First-principles data

r2SCAN+D3(BJ)-ATM predicts that a (11-20)-oriented surface of TiNbMo4Ru2 (space group R-3m) (thickness t = 8.8 Å) has a density of states N(E) averaged over approximately E_F ± 0.2 eV of 0.892 states/eV per atom.

DFT (r2SCAN) gives a (010)-oriented surface of MoCS (space group Cmc21) (thickness t = 5.0 Å) a density of states N(E) averaged over approximately E_F ± 0.2 eV of 0.270 states/eV per atom.

BEEF-vdW gives a (100)-oriented surface of Hf4Se (space group I-42d) (thickness t = 16.5 Å) (remark: doubtful: it includes the strain energy of another functional's geometry) a γ_surf of 1.61 J m-2.

N12-SX predicts that the Ni_Cu defect in stannite-type Cu2CdGeTe4 (1 out of 8) (remark: doubtful) has a net spin magnetisation per cell of 0.999 μB.

r2SCAN+SOC gives a neutral H interstitial in Ba2ScSnO6 (space group Fm-3m) (30-atom cell) a density of states N(E) averaged over approximately E_F ± 0.4 eV of 0.594 states/eV per atom.

hybrid DFT (HSE06) predicts that Ho3CuSiS7 (space group P63) has a largest atomic spin magnetic moment of 3.994 μB.

DFT (r2SCAN) gives dicobalt boride (space group I4/mcm) a cell parameter a of 4.922 Å and a c-axis lattice parameter of 4.258 Å. Experimentally, it has a = 5.015, c = 4.22 Å (tetragonal).

TASK predicts that RbH2SeI (space group Pmma) has a theoretical maximum bandgap in the neighbourhood of the Fermi energy of 5.580 eV and a theoretical energy of the lowest unoccupied state relative to the highest occupied state of 5.580 eV.

DFT (PBEsol) gives a (100)-oriented surface of KLiZnTe2 (space group I-4m2) (thickness t = 8.7 Å) a γ_surf of 0.34 J m-2.

PBEsol+DMFT gives Co3Pd (space group I4/mmm) a largest long-lived d-shell local moment in the paramagnetic state of 1.399 μB and a max. d-shell μ_inst of 1.811 μB.

PBEsol+DMFT predicts that Ni24CrGe11 (space group P-62m) has a largest long-lived d-shell local moment in the paramagnetic state of 3.784 μB and a max. d-shell μ_inst of 3.966 μB.

SevenNet-0 (machine-learned potential) predicts that Nb2WSi2 (space group P4/mbm) has a frequency of the lowest Γ-point optical mode (negative values denote imaginary frequencies) of 78.16 cm^-1.

hybrid DFT (HSE06) gives the F_N defect (site 2 of 2) in Sc5MoN6 (space group C2/m) (1 out of 18) (remark: doubtful: the cells may differ in a second way, such as a distortion that only some of them made, so their differences needn't come from the stated change) a ΔE_sub of -2.21 eV.

EAM (force field) gives the (110) surface of Fe2Ni5 (space group C2/c) (8.0 Å film) a γ_surf of 1.97 J m-2.

DFT (PBEsol) predicts that a (10-10) film of CaHgSn (≈8-Å-thick layer) has a theoretical electronic band gap of 0.00 eV.

DFT (PBEsol) predicts that the Nb_Ta defect (next to 8 Co and 4 Ru) in Ta2Ru3Co3 (space group P-4m2) (1 out of 8) has a ΔE_sub of 0.24 eV.